{"formula": "intermetallic Ta3Nb2", "sg": "I4/mmm, #139", "case": "Hf replacing Ta (next to 4 Nb and 4 Ta), site fraction 1/15", "xc": "MS-PBEl", "density of states within about 0.4 eV of the Fermi energy [states/eV per atom]": 1.361}
{"formula": "Zr8Ge2C3N3", "sg": "P-3m1, #164", "case": "neutral Zr vacancy (next to 6 N), supercell of 48 atoms", "xc": "PBEsol", "density of states within about 0.4 eV of the Fermi energy [states/eV per atom]": 0.281}
{"formula": "cubic Laves phase TaCr2", "case": "Ir replacing Cr, site fraction 1/16", "xc": "optB86b-vdW", "density of states within about 0.4 eV of the Fermi energy [states/eV per atom]": 1.161}
{"formula": "Na5Li3", "sg": "Im-3m", "xc": "AM05", "density of states within about 0.4 eV of the Fermi energy [states/eV per atom]": 0.461, "highest Γ-point phonon frequency of the simulation cell [cm⁻¹]": 204.9, "enthalpy of mixing ΔH_mix with respect to pure Im-3m sodium and Im-3m lithium [meV atom⁻¹]": 44.73}
{"formula": "intermetallic Nb3Zn", "sg": "Pm-3n, #223", "xc": "HISS", "density of states within about 0.4 eV of the Fermi energy [states/eV per atom]": 0.925}
{"formula": "intermetallic YScPt4Al2", "sg": "P-6m2, #187", "xc": "SCAN+rVV10", "density of states within about 0.4 eV of the Fermi energy [states/eV per atom]": 0.470}
{"formula": "Sr2Al3Sn", "sg": "R-3m", "xc": "MS1", "density of states within about 0.4 eV of the Fermi energy [states/eV per atom]": 0.403}
{"formula": "D019 Ti3Sn", "sg": "P63/mmc", "xc": "LDA", "density of states within about 0.4 eV of the Fermi energy [states/eV per atom]": 1.181}